Compound, Symmetry, Method, Effective mass of electrons [m_e]
CuGa3As2Se2, P-4m2, r2SCAN meta-GGA, 0.06
Ga3O3(BO3), "P63/m, no. 176", r2SCAN meta-GGA, 0.35
CsPb2Ta3O10, "P4/mmm, no. 123", r2SCAN meta-GGA, 0.46
GeSbTe3, R-3, r2SCAN+D4, 0.13
vacancy-ordered double perovskite Tl2ZrCl6, "Fm-3m, no. 225", r2SCAN+rVV10, 2.18
Sc2In4O9, "P-3c1, no. 165", r2SCAN meta-GGA, 0.33
Na2TeO3, "P21/c, no. 14", r2SCAN+rVV10, 1.19
InSeCl, "Pmmn, no. 59", r2SCAN+rVV10, 0.32
NaAgWSe4, "I222, no. 23", r2SCAN meta-GGA, 0.92
GaSbO4, "I41md, no. 109", r2SCAN meta-GGA, 0.26
TlInO2, "R-3m, no. 166", r2SCAN meta-GGA, 0.27
Al3SiCN3, "Pmn21, no. 31", r2SCAN+D4, 0.52